At the r²SCAN+rVV10 level, CsAlI4 (I41/a, tetragonal) shows a volume per atom of 47.0 Å³ per atom.
At the r²SCAN+U level, Cd3Cr2O6 (C2/m, monoclinic) shows a volume per atom of 12.1 Å³ per atom.
According to r²SCAN+U+rVV10, CsMn3O6 (C2/m, monoclinic) has a volume per atom of 15.2 Å³ per atom.
At the DFT-r2SCAN level, LiMnP (P4222, tetragonal) shows a volume per atom of 16.1 Å³ per atom.
At the r²SCAN+rVV10 level, Tl3ErBr6 (C2) shows a volume per atom of 37.6 Å³ per atom.
At the r²SCAN+U level, LiMn2Cl6 (Fdd2, orthorhombic) shows a volume per atom of 23.2 Å³ per atom.
According to r²SCAN+rVV10, TaSCl (R3m, rhombohedral) has a volume per atom of 19.2 Å³ per atom.
At the DFT-HSE06 level, SrCaMnSb2 (Cc) shows a volume per atom of 31.2 Å³ per atom.